Computed values

Crystal & Space group & System & Theory & Result \\
\hline
rhombohedral Sr6YGa(BO3)6 & R-3 & (31-42) face, outermost layer Sr (out of Sr3B3O4), subsurface O, half a plane of O, half a plane of O, Sr2B3O4 (out of Sr3B3O4) and 2 O & DFT (r2SCAN) & energy of occupied surface states above the valence band maximum 1.18 eV; empty surface state depth below E_C 0.86 eV; isotropic surface stress f (tensile positive) 0.2 N/m \\
monoclinic LuYO3 (lutetium yttrium oxide) & C2 & (110) face, outermost layer O, subsurface YO, O and Y2O, from the bulk band edges & DFT (r2SCAN) & valence band maximum below the vacuum level 5.10 eV \\